HSE06 predicts that tetragonal Sr₂Cd₂SbAsF₂ (space group P4mm) (remark: or more) has a largest eigenvalue of the HSE06 hole effective mass tensor of 50 m_e.